Simulation summary

1. CH3OH oxidative addition at the iridium center of Ir(acac)(CO) yielding IrH(CH3O)(acac)(CO) in the gas phase, acac: acetylacetonate: transition-state theory with Eckart tunneling on ωB97M-V//ωB97X-D3(BJ) (remark: this method missed its lab check on rates; overstated, as the saddle lies below the reactants; may be far slower at low pressure) log10 of the per-collision reaction probability at 100 °C in the high-pressure limit -0.1, log10 of the per-collision reaction probability at 200 °C in the high-pressure limit -0.7, log10 of the per-collision reaction probability at 300 °C in the high-pressure limit -1.5, log10 of the per-collision reaction probability at 400 °C in the high-pressure limit -2.0
2. beta-silicon nitride (P6_3/m, no. 176), Ti atom occupying a Si lattice site (TiSi), net spin 0 μB at charge 0 and 1 μB at charge -1: HISS (remark: such values missed their lab check) vertical emission energy for radiative capture of an electron by the defect in charge state 0 2.02 eV, optical ionization energy (vertical) for electron detrapping from charge -1 3.72 eV, vertical optical emission energy, defect to valence band, charge -1 before capture 2.90 eV, vertical photoionization energy for hole emission from charge state 0 4.61 eV
3. the gas-phase dissociative ionization e⁻ + GaMe2(OMe) → GaMe(OMe) + CH3⁺ + 2 e⁻: ωB97M-V//ωB97X-D3(BJ) (remark: not checked against measurements) thermochemical threshold at 0 K 12.93 eV
4. tetragonal (P42/nmc) ZrO2 with Ba on 6.25% of the cation sites and compensating vacancies on 3.12% of the O sites, clamped to the polar phase's (001) plane at -2% biaxial strain, in its own lowest orientation, one quasi-random Zr30Ba2O62 cell: r2SCAN+rVV10 (remark: the tetragonal cell is distorted, and is tetragonal only on average) ρ 6.099 g cm⁻³, effective polar-mode frequency 245 cm⁻¹
5. wurtzite indium(III) nitride, Zr atom occupying an In lattice site (ZrIn): hybrid DFT (HSE06) (remark: a further charge may be stable; this method missed its lab check) maximum stable charge state, q_max 1 e, q_min (lowest stable charge state) 0.00 e
6. OH-terminated amorphous HfO2 (6.7 OH nm⁻²), reaction [C4H10O3P]H* + HfCp(NMe2)3 → [C4H10O3P]Hf(C5H5)(NMe2)2* + HNMe2 (HfCp(NMe2)3 = (cyclopentadienyl)tris(dimethylamido)hafnium) at a full inhibitor layer of butylphosphonic acid (bound by BuPO3H2 + OH* → PC4H10O3* + H2O; 3.3 per nm²), 1.19 nm² cell, gas at 10 Pa: transition-state theory on ωB97M-V//r2SCAN+rVV10 (remark: not checked against measurements; from a constrained structure, not a true saddle; one patch of a glass that a learned potential made; the top may be a constrained point on the way into the layer; with estimated vibrations) log10 of the site-normalized net reaction rate in s⁻¹ at 150 °C, with competing channels neglected 2.4, log10 of the site-normalized net reaction rate in s⁻¹ at 250 °C, with competing channels neglected 0.6, log10 of the site-normalized net reaction rate in s⁻¹ at 350 °C, with competing channels neglected -0.7
7. alpha-Al2O3 (R-3c), Fe on Al's site, charge +2, 3 unpaired electrons, no free-carrier scattering, 1e20 defects/cm³: HSE06 (partly with r2SCAN force constants) + T-matrix and Boltzmann transport (remark: the same calculation in r2SCAN missed its lab check on dopants that give free carriers; the defect's scattering is probably a little low; leaves out scattering by the defect's spin or reorientation) average rate of phonon scattering by defects at 2 THz 0.46 ns⁻¹, average rate of phonon scattering by defects at 3 THz 2.7 ns⁻¹, average rate of phonon scattering by defects at 4 THz 11 ns⁻¹, average rate of phonon scattering by defects at 6 THz 110 ns⁻¹, average rate of phonon scattering by defects at 8 THz 120 ns⁻¹, average rate of phonon scattering by defects at 12 THz 140 ns⁻¹
8. [MoF(OH)3(H2O)2](aq), distorted octahedral, triplet: B3LYP-D4/C-PCM with no outer waters O–H bond length for the most positively charged H 0.973 angstrom, ZPVE 239.3 kJ/mol, number of atoms coordinated to Mo 6
9. non-crystalline In–Ga–Zn oxide with [In]:[Ga]:[Zn] = 2:1:1, In atom (with a share of the trapped electrons; neighbours O at 2.13, 2.28, 2.32 and 2.37 Å; nearest metal Ga at 2.81 Å; 1.89 Å from the defect) at an O vacancy (charge 0; the missing O was bonded to 2 In and 1 Ga; nearest metals Ga at 1.6 Å, In at 1.9 Å, In at 2.6 Å, Zn at 2.7 Å and Zn at 2.9 Å): LAK ΔSCF on r2SCAN geometries (remark: not checked against measurements; a learned potential made the glass) indium 3d core-level binding energy minus its mean value in the film without defects -0.02 eV
10. amorphous InGaZnO4 with a low mass density of 5.53 g cm⁻³, Ga atom (bonded to 4 O; 3.26 Å from the defect) at an O vacancy (charge +2; the missing O was bonded to 1 In and 3 Zn; nearest metals Zn at 2.1 Å, In at 2.2 Å, Zn at 2.7 Å, Zn at 2.8 Å and Ga at 3.3 Å): DFT (r2SCAN) (remark: not checked against measurements; a learned potential made the glass; without the cell's charged background, about 0.2 eV higher per unit of positive charge; with the core hole its sign may differ) initial-state Ga 1s binding energy relative to the average for gallium in the defect-free film 0.24 eV, initial-state contribution to the Ga 1s binding energy shift, referenced to the same atom with no defect present 0.23 eV
11. 4L WSe2 (AbA/BcB/CaC/AbA), sites lettered from the bottom, anions in capitals, doped by two symmetric gates, carriers at 300 K, atoms held fixed: rev-vdW-DF2 with spin-orbit coupling (remark: not checked against measurements; rough if the carriers fill a light pocket) Fermi level relative to the valence band maximum at a hole density of 3×10¹³ cm⁻² -58 meV, Fermi level relative to the valence band maximum at a hole density of 1×10¹³ cm⁻² -10 meV, Fermi level relative to the valence band maximum at a hole density of 0.3×10¹³ cm⁻² 25 meV, EF − E_CBM at an electron doping of 0.3×10¹³ cm⁻² -44 meV, EF − E_CBM at an electron doping of 1×10¹³ cm⁻² -7 meV, EF − E_CBM at an electron doping of 3×10¹³ cm⁻² 38 meV
12. tetragonal HfO2 (P42/nmc) whose cation sites are 12.5% Al and 6.25% Ce and whose O sites are 3.12% vacant for charge compensation, stress-free, one quasi-random Hf26Al4Ce2O62 cell: DFT (r2SCAN) (remark: not checked against measurements; the tetragonal cell is distorted, and is tetragonal only on average) shortest lattice parameter of the pseudocubic cell 5.064 angstrom, median of the three pseudocubic lattice parameters 5.076 angstrom, longest pseudocubic lattice parameter 5.215 angstrom